Task: estimate the rev-vdW-DF2//r2SCAN+rVV10 result for the etch step (*Si)2(*SiH)CF + HF(g) → (*Si)(*SiH)CHF + *SiF (HF breaking the C-Si back bond; C in place of the reacting Si atom) on Si(100)-(2×1):H with one H per dimer atom (in-plane cell area of 1.18 nm²) (remark: not checked against measurements).
Answer: E_ads of the reactant (negative if bound) -0.37 eV and E(product) − E(separated reactants) -0.78 eV